First-principles data

r²SCAN predicts that a substitutional chlorine impurity at the fluorine site (ClF) (site 4 of 4) in GaAl2F9 (Cmmm) (1 in 18) has an a-axis lattice constant of 5.307 Å, a b lattice parameter of 15.81 Å, a ⟨d_NN⟩ (dopant site, 2-fold coordination) of 2.178 Å and a change in average atomic volume of 4.498 %. rigid-ion Morse (force field) gives the (010) surface of SnGeO4 (P21/c) (7.0 Å film) a surface energy per unit area of 2.08 J m-2.